bare W(110) versus amorphous Si3N4 with 4.3 NH2 and 4.3 NH per nm², initial uptake of bis(cyclopentadienyl)dimethylhafnium after the inhibitor butanal (100 Pa; a full layer wherever it stays), precursor at 10 Pa / transition-state theory on optB88-vdW//r2SCAN+rVV10 (no better than guessing on published processes) (remark: r2SCAN+rVV10 missed its lab check on sticking probabilities; first steps on ideal surfaces, not a film's selectivity; one patch of a glass that a learned potential made; the limits are for a further step that takes 1 s or no time; the slab has a lower form; this approach missed its lab check on selectivity; uptake on W(110) is rough) / lower bound on log10 of the ratio of uptake rates, W(110) to Si3N4, at 350 °C: 1.4 / upper end of the range of log10(rate on W(110) / rate on Si3N4) for uptake at 350 °C: 2.9